derived from our DFT code (r2SCAN) and from the RPA on formation and cohesion (on r2SCAN's orbitals) predicts that Pt₄Ca₃Ge₄ (Immm) has an excess of the RPA's formation energy over the functional's of 0.09 eV per atom.
derived from our DFT code (r2SCAN) and from the RPA on formation and cohesion (on r2SCAN's orbitals) predicts that HfOS (hafnium oxysulfide) (P2₁3) has an excess of the RPA's formation energy over the functional's of 0.037 eV per atom.
derived from VASP (r2SCAN) and from the RPA on formation and cohesion (on r2SCAN's orbitals) predicts that GaNbGe (Fdd2) has an excess of the RPA's formation energy over the functional's of -0.028 eV per atom.
derived from our DFT code (r2SCAN) and from the RPA on formation and cohesion (on r2SCAN's orbitals) gives Sc₄TlS₃ (P6₃/mmc) an excess of the RPA's formation energy over the functional's of 0.073 eV per atom.
derived from VASP (r2SCAN) and from the RPA on formation and cohesion (on r2SCAN's orbitals) predicts that Ga₃Ni₂Y (P6/mmm) has an excess of the RPA's formation energy over the functional's of -0.013 eV per atom.
derived from our DFT code (r2SCAN) and from the RPA on formation and cohesion (on r2SCAN's orbitals) predicts that PtCoTi (P4/nmm) has an excess of the RPA's formation energy over the functional's of 0.12 eV per atom.
derived from VASP (r2SCAN) and from the RPA on formation and cohesion (on r2SCAN's orbitals) gives Ru₄Ca₃SrO₁₂ (Pm) an excess of the RPA's formation energy over the functional's of 0.12 eV per atom.
derived from VASP (r2SCAN) and from the RPA on formation and cohesion (on r2SCAN's orbitals) gives Ti4Os3Be (Im-3m) an excess of the RPA's formation energy over the functional's of 0.088 eV per atom.